Within r2SCAN+SOC, ordered LiGaSTe0.75Se0.25 (space group #1) (remark: doubtful: it includes the strain energy of another functional's geometry) is found to have an alloy formation enthalpy from the Cc parent compounds LiGaSTe and LiGaSSe of 5.080 meV/atom.
Within vdW-DF3-opt2, ordered LiGaSTe0.5Se0.5 (space group #1) (remark: doubtful: it includes the strain energy of another functional's geometry) is found to have an alloy formation enthalpy from the Cc parent compounds LiGaSTe and LiGaSSe of 4.481 meV/atom.